Simulation summary

We ran r2SCAN on r2SCAN+rVV10 geometries on a t-ZrO₂ (100) slab in vacuum (P42/nmc, 8 cation layers) (indexed on a 3.6 × 3.6 × 5.2 Å cell, with 2 H2O taken up on each face per 37 Å² cell) (remark: not checked against measurements; sensitive to the arrangement of H) and found that its absolute vacuum-level difference between the two surfaces is 0.00 eV. When a free-standing (100) film of 6 cation layers cut from monoclinic (P21/c) HfO2 (with 2 NH3 taken up on each face per 27 Å² cell) is calculated with LDA on r2SCAN+rVV10 geometries (remark: not checked against measurements; sensitive to the arrangement of H), the absolute vacuum-level difference between the two surfaces is 0.02 eV.